Computed values

Compound, Symmetry, Case, Theory, Remark, Highest zone-center phonon frequency [cm-1]
K2HgSnSe4, I-42m, at 1 GPa, DFT (r2SCAN), without LO-TO splitting, 241
Co2Ge2STe3, R3m, on the lattice of Sn2Ge2STe3, DFT (r2SCAN), without LO-TO splitting, 196
RbBaSb, P63/mmc, -, DFT (PBEsol), without LO-TO splitting, 135
CoMoN2, P63/mmc, on the lattice of CdMoN2, SevenNet-0 (machine-learned potential), without LO-TO splitting, 585
CsLiOsO4, I-4, -, DFT (r2SCAN), without LO-TO splitting, 898
BaSrCuAg, F-43m, -, HISS, without LO-TO splitting, 106
Sn3S4Te2, P-3m1, -, rVV10, without LO-TO splitting, 291
LiMgInO3, Imm2, -, MACE-MPA-0+D3(BJ) (machine-learned potential), without LO-TO splitting, 570
Ca2AuZn3, R-3m, -, MACE-MPA-0 (machine-learned potential), without LO-TO splitting, 172
pyrite-type Ir3Te8, R-3, -, PET-OMAD-S (machine-learned potential), without LO-TO splitting, 187
Ga3Al3N2Sb4, P3m1, -, PET-MAD-S 1.6 (machine-learned potential), without LO-TO splitting, 714
HfSn2S6, R-3, at 2 GPa, optPBE-vdW, without LO-TO splitting, 324
TiSe2I2, C2/m, -, r²SCAN+D3(BJ), without LO-TO splitting, 342
ZrIn2Ga, P4/mmm, -, DFT (PBEsol), without LO-TO splitting, 192
Mg2Zn3S4Se, I-4m2, -, hybrid DFT (HSE06), without LO-TO splitting, 399
Cs2K2BeSb2, R-3m, -, PET-MAD-S 1.6 (machine-learned potential), without LO-TO splitting, 736
Ga2Al2PN3, Pmm2, -, DFT (r2SCAN), without LO-TO splitting, 686
Ba4RhAsBrCl, P2/m, +2% uniaxial strain along [010], DFT (r2SCAN), without LO-TO splitting, 150
TiRu2PtAl2, Cmmm, -, PET-OMat-S (machine-learned potential), without LO-TO splitting, 336
GaGeSb2, R-3m, -, PET-OMat-S (machine-learned potential), without LO-TO splitting, 126
Cs2TlVSe4, I-42m, "-2.25% uniaxial strain along [110], other dimensions held", MACE-MPA-0+D3(BJ) (machine-learned potential), without LO-TO splitting, 364
CdMoN2, P63/mmc, -, SevenNet-0 (machine-learned potential), without LO-TO splitting, 648
MoPt3, Pmmm, -, DFT (r2SCAN), without LO-TO splitting, 193
MgZn4S5, R-3m, -, SevenNet-0 (machine-learned potential), without LO-TO splitting, 301
B4N2PAs, R3m, -, DFT (PBEsol), without LO-TO splitting, 1061
AgTeF6, Fm-3m, +1.6% biaxial strain in the (111) plane, DFT (r2SCAN), without LO-TO splitting, 460
InB4N5, Imm2, -, DFT (PBEsol), without LO-TO splitting, 1114
SrZrSO6, P312, +1.2% shear strain between [11-20] and [0001], DFT (PBEsol), without LO-TO splitting, 738
Li5Cd4, P-3m1, -, MACE-MPA-0 (machine-learned potential), without LO-TO splitting, 320
MgWS4, P2/c, -3% biaxial strain in the (100) plane, DFT (r2SCAN), without LO-TO splitting, 463
HfFe5, F-43m, -, PET-OMat-S (machine-learned potential), without LO-TO splitting, 388
α-VIr, -, -2.4% uniaxial strain along [010], SG4, without LO-TO splitting, 328